[HSE06 ΔSCF on r2SCAN+rVV10 geometries] hydroxylated (001) surface of monoclinic HfO₂ with 7.6 bridging OH groups per nm², surface Hf atom (bonded to 6 O, and to F of the adsorbate; 0.9 Å below the adsorbate-free surface's top heavy atom; one of 2 alike) beside reacted F2 (split into 2 × F (on Hf)), θ = 0.95 nm⁻² (remark: its lab check passed, but had no case like this; its calibration, in a metal, may not carry over; other products may be lower; less sure for a transition metal in a compound): E_B(Hf 4f7/2) (adsorbate-free surface E_vac = 0, calibrated to one experimental line) = 21.26 eV